Sr2CaGa2Ge2 (Immm), (010) surface, 9.2 Å film by r2SCAN-L → density of states within about 0.2 eV of the Fermi level 0.538 states/eV per atom
(110)-oriented IrIn2 surface (No. 225), t_film = 6.7 Å by DFT (r2SCAN) → surface energy 1.10 J/m²